HSE06 predicts that tetragonal strontium gallium tantalate [I4/m] has a computed electronic band gap of 5.69 eV.

PBEsol predicts that tetragonal SnCdBeSiP$_4$ [I-4] has a computed electronic band gap of 0.67 eV.

PBEsol gives orthorhombic Al$_2$Ga$_3$As$_5$ [Imm2] a min. optical phonon freq. at Γ (imag. as negative) of 63.52 cm^-1, a lattice thermal conductivity (κ$_{xx}$ + κ$_{yy}$ + κ$_{zz}$)/3 at room temperature of 28.23 W/m·K and a mean κ$_{lat}$ of the monoisotopic crystal at room temperature of 28.52 W/m·K.

WC predicts that monoclinic Ga$_3$Mg$_6$SiGe$_2$ [C2] has an electronic DOS in a window of about ±0.4 eV centered on the Fermi energy of 0.230 states/eV per atom.

PET-MAD-S 1.6 (machine-learned potential) gives cubic ZnIn$_2$MgF$_6$ [Fm-3m] a ν$_{VRH}$ of 0.319, a longitudinal wave speed c$_L$ in a polycrystal of 4.855 km/s, a polycrystalline shear wave velocity of 2.504 km/s and a θ$_D$ from elastic constants of 348.4 K.

r2SCAN+rVV10 predicts that trigonal Sn$_4$SSe$_7$ [P3m1] has an enthalpy of formation of -0.45 eV atom⁻¹.

HSE06 predicts that triclinic Ga$_2$InAlS$_4$Se$_2$ [P1] has a computed electronic band gap of 1.66 eV.

SevenNet-l3i5+D3(BJ) (machine-learned potential) predicts that orthorhombic SnSTe [I2$_1$2$_1$2$_1$] (remark: doubtful: it relaxed to a cell whose proportions differ from the given one's by over 8%) has a min. optical phonon freq. at Γ (imag. as negative) of 21.05 cm^-1.

r2SCAN gives rhombohedral CuCo$_3$Mo$_2$ [R-3m] (remark: doubtful: the cells may be in different spin or electronic states, so their differences needn't come from the stated change) an enthalpy of formation of 0.11 eV atom⁻¹.

CHGNet 0.3.0 (machine-learned potential) gives MnFe5 [F-43m] (at 5 GPa) a min. optical phonon freq. at Γ (imag. as negative) of -92.94 cm^-1.

LDA gives tetragonal Ir$_2$HfSc [P4/mmm] an enthalpy of formation of -0.96 eV atom⁻¹.

PBEsol gives Al5PAsSb3 [Imm2] a longitudinal wave speed c$_L$ in a polycrystal of 5.224 km/s, a polycrystalline shear wave velocity of 2.905 km/s and a θ$_D$ from elastic constants of 325.5 K.

PET-OMAD-S (machine-learned potential) predicts that orthorhombic AuPd$_2$ [Immm] has a cell volume per atom of 15.3 A^3/atom.

HSE03 predicts that Nb6RhAu [Pm-3] has a computed electronic band gap of 0.00 eV.

LDA gives rhombohedral PbBrI [R-3m] ((0001) in-plane biaxial strain of -2%) (remark: without LO-TO splitting) a highest-frequency Γ mode without LO–TO splitting of 148 cm^-1.

HSE06 predicts that tetragonal Ca$_2$OTe [I-42d] (remark: doubtful) has a reciprocal of the direction-averaged inverse hole effective mass of 1.784 m_0.

PET-MAD-S 1.6 (machine-learned potential) predicts that Ta2NbAu [P4/mmm] has a bulk modulus of 165 GPa.

r2SCAN gives hexagonal platinum monoboride [P6$_3$/mmc] a computed electronic band gap of 0.00 eV.

HSE06 predicts that Ti3Ir2PdAl3 [P-62m] has an elastic tensor component C$_{33}$ of 279.8 GPa, an elastic tensor component C$_{44}$ of 107.8 GPa, a ν$_{VRH}$ of 0.280, a longitudinal wave speed c$_L$ in a polycrystal of 6.016 km/s, a polycrystalline shear wave velocity of 3.327 km/s and a θ$_D$ from elastic constants of 446.1 K.

WC gives orthorhombic HfY$_2$N [Immm] (with the lattice vectors of Sc$_2$HfN) an electronic DOS in a window of about ±0.2 eV centered on the Fermi energy of 0.932 states/eV per atom and an avg. Fermi velocity v$_F$ of 3.242 10⁵ m/s.

HSE06 gives rhombohedral HgMgS$_2$ [R-3m] a computed electronic band gap of 2.56 eV.

PBEsol gives ScAu4Sn [P6/mmm] (remark: without LO-TO splitting) a highest-frequency Γ mode without LO–TO splitting of 236 cm^-1.

PET-OMat-S (machine-learned potential) gives trigonal GaZn$_2$Sc$_3$ [P-3m1] a Voigt–Reuss–Hill shear modulus of 40.36 GPa, a Hill-averaged Young's modulus of 102.8 GPa, an elastic tensor component C$_{11}$ of 153.2 GPa, an elastic tensor component C$_{12}$ of 46.66 GPa, an elastic tensor component C$_{13}$ of 28.12 GPa and an elastic tensor component C$_{33}$ of 169.6 GPa.

SevenNet-l3i5 (machine-learned potential) predicts that tetragonal hafnium diarsenide [P4/nmm] has a min. optical phonon freq. at Γ (imag. as negative) of 49.89 cm^-1.